DFT results

* GeSb2Se2Te2, sheet: LDA heat of formation -0.12 eV/atom
* Fe₆GaSn (P-6m2): PBEsol heat of formation -0.04 eV/atom